Crystal, Space group, Method, Result
Hg3AsSeBr, No. 143, DFT-HSE06, theoretical smallest direct gap 2.51 eV
Li2GeAs2, No. 72, DFT-r2SCAN, average volume per atom 21.1 Å3/atom
Hf2Re3Ir, P63/mmc, DFT-r2SCAN, crystallographic density Dx 18.10 g/cm³; decomposition energy ΔEd (compound minus competing phases) 64 meV per atom; cohesion energy 7.61 eV atom⁻¹; total DOS at the Fermi energy 0.70 per eV per atom
ordered Rb0.5K1.5PtTe2, No. 25, r2SCAN+rVV10, magnetic moment 0.00 μ_B/atom
Sr3Co2O7, No. 2, r2SCAN+U, magnetic moment 0.00 μ_B/atom
ordered Ba0.5Sr0.5Zr0.5Ti0.5O3, No. 216, DFT-HSE06, average volume per atom 13.3 Å3/atom
RbInSn2Se6, No. 1, HISS, band gap calculated with HISS 2.55 eV; theoretical Eg^dir − Eg (HISS) 0.00 eV
SrCrF4, I4/mcm, DFT-r2SCAN, theoretical smallest direct gap 2.71 eV
lutetium oxyhydroxide, No. 62, r2SCAN+D4, E_f -2.86 eV atom⁻¹
V2SnC MAX phase, -, DFT-r2SCAN, "maximum local magnetic moment 0.29 μ_B; saturation magnetization 0.00 T; magnitude of the spin polarization at the Fermi level 0.0 %; lowest energy among non-FM spin configurations, referenced to FM -1 meV per magnetic atom"
RbBaHgBi, No. 216, DFT-HSE06, theoretical smallest direct gap 1.40 eV
Cs2MnPdCl6, No. 123, r2SCAN+U+rVV10, crystallographic density Dx 4.16 g/cm³; decomposition energy ΔEd (compound minus competing phases) 0 meV per atom